[DFT (r2SCAN)] Nb5SiAs2 (space group #140): a-axis length = 10.08 Å, lattice parameter c = 5.124 Å, density ρ = 8.197 g/cm3, mean NN distance = 2.631 Å, minimum interatomic distance = 2.562 Å
[hybrid DFT (HSE06)] Cs2CuBrCl6 (space group I4/mmm), (100) surface, 7.5 Å film: theoretical Eg (direct) = 1.795 eV
[revTPSS] SbAlTe3 (space group #2): theoretical energy band gap = 0.00 eV
[r²SCAN+D3(BJ)] RhBr3 (space group C2/m), sheet, 1 layer (remark: doubtful): effective mass of electrons = 2.04 m_e
[DFT (r2SCAN)] intermetallic Hf2CrRh (space group #123), (110) slab, 9.0 Å thick film: work function = 4.07 eV
[DFT-PBEsol] tin germanide (SnGe5) (space group #11), (010) slab, d_slab = 8.2 Å, hydrogen termination: surface formation energy with respect to the bulk and H2 molecules = 0.334 J m⁻²
[DFT (r2SCAN)] calcium yttrium gold germanide (CaYAuGe) (space group #216), Al atom occupying a Ge lattice site, 1 out of 8: DOS within ~0.4 eV of EF = 0.292 states/eV per atom
[r²SCAN+rVV10] Hf2Ni2AlSb (space group I-42d), (100) surface, 10.5 Å film: surface energy per unit area = 2.31 J m⁻²